DFT results

The O atom (of those within 4 Å) whose 1s level changes most at an O vacancy (charge +2) in amorphous indium gallium zinc oxide with an atomic ratio of In:Ga:Zn = 3:1:2 was studied in LAK with a full core hole on r2SCAN geometries (remark: such values missed their lab check; a learned potential made the glass; some sites include a lasting rearrangement of the glass), where its O K-edge NEXAFS centroid position over 528–548 eV, highest among 16 sites, after broadening by 1 eV and aligning to the peak measured for ZnO equals 538.91 eV, its site-to-site scatter of the normalized first moment of the O K-edge absorption spectrum (1σ, 16 sites) equals 0.28 eV, its E_onset(defect) − E_onset(defect-free) for the O K edge of the same atom, averaged over 16 sites equals -0.06 eV, its O K-edge absorption onset shift relative to the same atom without the defect, minimum over 16 sites equals -0.84 eV, its defect-induced shift of the O K-edge XAS onset for the same atom (highest of 16 sites) equals 0.58 eV and its O K-edge onset shift std. dev. (1σ, 16 sites) equals 0.43 eV.
Within LAK with a full core hole on r2SCAN geometries, the O atom (of those within 4 Å) whose 1s level changes most at an O vacancy (charge +2) in non-crystalline In-Ga oxide of metal composition In:Ga = 3:1 (remark: such values missed their lab check; a learned potential made the glass; some sites include a lasting rearrangement of the glass) is found to have a mean O K-edge absorption centroid energy of the 4 O atoms bonded to 3 In and 1 Ga (window 528–548 eV, broadening 1 eV, energy scale calibrated to the measured peak of ZnO) of 538.35 eV, a centre of gravity of the oxygen K-edge absorption spectrum over 528–548 eV, with 1 eV broadening and calibration to the measured peak of ZnO, averaged across the 4 sites with 4 In as bonded neighbours of 538.13 eV, an E_onset(defect) − E_onset(defect-free) for the O K edge of the same atom, averaged over 16 sites of -0.12 eV, an O K-edge absorption onset shift relative to the same atom without the defect, minimum over 16 sites of -0.78 eV, a defect-induced shift of the O K-edge XAS onset for the same atom (highest of 16 sites) of 0.31 eV and an O K-edge onset shift std. dev. (1σ, 16 sites) of 0.26 eV.